First-principles data

harmonic transition-state theory on rev-vdW-DF2 predicts that Ru(10-15): cyclo[C(CH2)CCCCHCH]* → cyclo[C(CH)CCCCHCH]* + H* (remark: this method missed its lab check on barriers) has a log10 of the forward rate constant in s⁻¹ (200 °C) of 7.7, a log10 of the forward rate constant in s⁻¹ (300 °C) of 8.6, a log10 of the forward rate constant in s⁻¹ (400 °C) of 9.3 and a log10 of the backward rate constant in s⁻¹ (300 °C, per site at unit coverages) of 8.0.

B2GP-PLYP-D3(BJ)//ωB97X-D3(BJ) predicts that dissociative electron capture by gaseous CoH(CO)4 to give Co(CO)4 + H⁻ (remark: not checked against measurements; the double hybrid and the other functionals disagree; spin-contaminated) has a thermochemical threshold energy at 0 K of 3.46 eV.

PBEsol predicts that sphalerite-type GaN with Zn and Mo occupying 12.5% and 4.17% of the cation sublattice, respectively (unstressed, disorder represented by a single Ga40Zn6Mo2N48 quasirandom cell) (remark: not checked against measurements) has an energy relative to the wurtzite phase of 2.1 meV per formula unit.

transition-state theory on ωB97M-V//r2SCAN+rVV10 gives the reaction [C4H12NSi]* + Ru(acac)2(CO)2 → [C4H12NSi]Ru(acac)2(CO)* + CO (Ru(acac)2(CO)2 = bis(acetylacetonato)dicarbonylruthenium) at a full inhibitor layer of bis(dimethylamino)dimethylsilane (bound by SiMe2(NMe2)2 + H* → SiC4H12N* + C2H7N; 2.1 per nm²) on non-crystalline SiO2 with 4.1 surface OH groups per square nanometer (1.45 nm² slab cell, gas phase at 10 Pa) (remark: not checked against measurements; one patch of a glass that a learned potential made; the slab has a lower form; with estimated vibrations) a log10 of the net rate per site in s⁻¹, ignoring competing reactions (150 °C) of -16.0, a log10 of the net rate per site in s⁻¹, ignoring competing reactions (250 °C) of -13.7 and a log10 of the net rate per site in s⁻¹, ignoring competing reactions (350 °C) of -12.1.

r2SCAN on r2SCAN+rVV10 geometries gives a Ga atom (bonded to 3 C, and to O of the surface) of intact adsorbed GaMe3 on O/TiN(111) (1 ML in bulk-continuation N sites, 1/3 of the O present as OH) (adsorbate coverage of 1.08 per nm²) (remark: an idealized termination; the hole is probably overscreened in this small cell) a Bader charge of Ga (with the core hole, counting its charge) of 1.64 e and an adsorbate's gain of Bader electrons with the core hole (which overstates the charge transfer) of 0.32.

rev-vdW-DF2 predicts that the reaction of adsorbed AlH(CH3)2Br with adsorbed TiBr3 to give adsorbed Ti(CH3)Br3 and adsorbed AlH(CH3)Br on Al-terminated γ-TiAl(110) (remark: this method puts whole depositions too far uphill; a bond is so stretched that an adsorbate may be little more than its pieces) has a reaction energy (each species adsorbed separately) of -0.32 eV.

r2SCAN + Boltzmann transport gives Si-terminated C11b WSi2(001) with a flat, clean surface (cut with its top layer 1.29 Å above the next (W) layer, primitive surface cell) (remark: this method missed its lab check on pure metals) a diffuseness 1 - p of electron scattering (share of drift momentum lost, 0 if specular) of 0.000, an added resistivity times thickness per surface of a thick film of 0.02 μΩ cm nm, a diffuseness 1 - p of electron scattering (share of drift momentum lost, 0 if specular) (before relaxation) of 0.000 and an added resistivity times thickness per surface of a thick film (if it were fully diffuse) of 55.82 μΩ cm nm.

r2SCAN+rVV10 predicts that rock-salt MgO with 2 Be for Mg in 16 formula units (one quasi-random cell, (111) film clamped to the lattice of NbN, space group P1, pseudocubic axes a ≤ b ≤ c) (remark: this method missed its lab check; r2SCAN+rVV10 missed a lab check of how strain shifts anatase's soft mode) has a soft-mode frequency along a of 389 cm-1, a soft-mode frequency along b of 368 cm-1, a soft-mode frequency along c of 302 cm-1, a soft-mode share of the ionic permittivity along a of 0.07, a soft-mode share of the ionic permittivity along b of 0.09 and a soft-mode share of the ionic permittivity along c of 0.13.